Task: estimate the transition-state theory on rev-vdW-DF2//r2SCAN+rVV10 (no better than guessing on published processes) result for the initial uptake of isopropoxodimethylaluminium after the inhibitor acetylacetone (enol) (100 Pa; a layer with a one-molecule gap in each cell wherever it stays) on bare W(110) versus amorphous SiO2 with 4.1 OH per nm² (precursor at 10 Pa) (remark: this method missed its lab check on sticking probabilities; first steps on ideal surfaces, not a film's selectivity; one patch of a glass that a learned potential made; the reference surface relaxed to a lower form; the slab has a lower form; this approach missed its lab check on selectivity; uptake on SiO2 may be too high; uptake on W(110) may be too high).
Answer: log10 of the relative uptake rate on W(110) versus SiO2 at 150 °C 0.0, log10 of the relative uptake rate on W(110) versus SiO2 at 250 °C 0.0 and log10 of the relative uptake rate on W(110) versus SiO2 at 350 °C -0.2